We ran PET-OMAD-S (machine-learned potential) on Mg2CdZnSe4 (space group I-42m) and found that its formation energy is -0.9 eV/atom. We ran PET-OMat-S (machine-learned potential) on orthorhombic In3Ga2AlSb6 (space group Pmm2) and found that its formation energy is -0.1 eV/atom. We ran hybrid DFT (HSE06) on trigonal ZnSbAs (space group P3m1) and found that its formation energy is 0.1 eV/atom. When trigonal HgPbS (space group P3m1) is calculated with DFT (LDA), the formation energy is -0.3 eV/atom. We ran hybrid DFT (HSE06) on AgCuZn2 (space group P63/mmc) (remark: doubtful: it includes the strain energy of another functional's geometry) and found that its formation energy is 0.1 eV/atom. We ran PET-OMat-S (machine-learned potential) on MgYCu2 (space group P4/mmm) and found that its formation energy is -0.1 eV/atom. We ran DFT-PBEsol on PdNiGe2Si2 (space group R-3m) and found that its formation energy is -0.3 eV/atom. When trigonal Sn3Pb3Si2 (space group P3m1) is calculated with SCAN+rVV10, the formation energy is 0.2 eV/atom. We ran DFT (r2SCAN) on rhombohedral BaSrAuGa (space group R3m) and found that its formation energy is -0.6 eV/atom. When hexagonal BaPtTe (space group P-6m2) is calculated with DFT (LDA), the formation energy is -1.1 eV/atom. We ran r2SCAN+rVV10 on tetragonal CdMg3O4 (space group P-4m2) and found that its formation energy is -2.4 eV/atom. We ran DFT (LDA) on orthorhombic BaCaSn2O6 (space group Imm2) (remark: doubtful: it includes the strain energy of another functional's geometry) and found that its formation energy is -2.6 eV/atom. When cubic Pd6Ag2B (space group Fm-3m) is calculated with SCAN (remark: doubtful: it includes the strain energy of another functional's geometry), the formation energy is -0.2 eV/atom. We ran DFT (r2SCAN) on tetragonal SrCo2Pb2 (space group I4/mmm) and found that its formation energy is 0.1 eV/atom. When trigonal BaSr2ZnSi2O8 (space group P-3m1) is calculated with DFT-PBEsol, the formation energy is -2.8 eV/atom. When tetragonal LaAgMgIn4 (space group P4/mmm) is calculated with DFT-PBEsol, the formation energy is -0.3 eV/atom.